First-principles data

Compound; Symmetry; System; Theory; Remark; E_vac − E_F [eV]; experiment
rutile-type iridium dioxide(001) surface; -; 4.8 Å thick; LDA; -; 4.6; -
Ca₂InN(001) surface; Cmcm; 10.0 Å thick; r²SCAN; -; 3.3; -
nickel(II) telluride; -; (10-10)-cut slab, ~14 Å thick, outermost Te replaced by Se; PBEsol; -; 5.1; -
Ti; -; (10-10) film, about 10 Å thick, with Nb for the outermost Ti; PBE; -; 4.7; -
AgInBi(100) surface; Imm2; 8.0 Å thick; r²SCAN; -; 4.1; -
rock-salt zirconium monocarbide(001) surface; -; 9.3 Å thick; PBEsol; -; 4.0; ZrC (Fm-3m): work function 3.9 eV
Fe₃Co₂Ni(010) surface; Cmmm; 11.7 Å thick; RPBE; -; 4.2; -
Ca2CuO2Br2; -; sheet; r²SCAN; -; 5.5; -
calcium hexaboride(110) surface; Pm-3m; 5.9 Å thick; r²SCAN; doubtful; 5.1; CaB6 (Pm-3m): work function 2.86 eV (thermionic emission)
hafnium ditelluride; P6₃mc; nanosheet, 2L; LDA; doubtful; 5.0; -
Sr2Cu6P5; I4/mmm; (101) surface, 8.1 Å film; r2SCAN+D4+SOC; -; 4.2; -
vanadium monoboride; -; (001)-cut slab, ~9 Å thick, outermost V replaced by Ta; r²SCAN; -; 3.7; -